Computed values

Formula, Symmetry, Method, Result
trigonal SrAl2SnSi, P3m1, r2SCAN meta-GGA, unscreened Drude plasma frequency ħω_p 2.08 eV; lowest principal unscreened plasma frequency 1.12 eV; energy of the lowest plasmon mode 13.27 eV; solar absorptivity of the opaque material 58 %; T_lum (film thickness 10 nm) 25 %; hyperbolic bandwidth 0.07 eV
tetragonal NiIr2Pt, I-4m2, r2SCAN meta-GGA, unscreened Drude plasma frequency ħω_p 5.65 eV; lowest principal unscreened plasma frequency 3.68 eV; plasmonic FOM (−Re ε/Im ε) at 633 nm 0.54; solar absorptivity of the opaque material 24 %; T_lum (film thickness 10 nm) 9 %; hyperbolic bandwidth 0.00 eV
La2Ni3AuSb4, P-4m2, r2SCAN meta-GGA, unscreened Drude plasma frequency ħω_p 3.27 eV; lowest principal unscreened plasma frequency 2.91 eV; energy of the lowest plasmon mode 14.39 eV; solar absorptivity of the opaque material 46 %; T_lum (film thickness 10 nm) 28 %; hyperbolic bandwidth 0.00 eV
rhombohedral Nb2Cr3Al, R-3m, r2SCAN meta-GGA, unscreened Drude plasma frequency ħω_p 4.22 eV; lowest principal unscreened plasma frequency 3.87 eV; energy of the lowest plasmon mode 9.20 eV; solar absorptivity of the opaque material 37 %; T_lum (film thickness 10 nm) 13 %; hyperbolic bandwidth 0.00 eV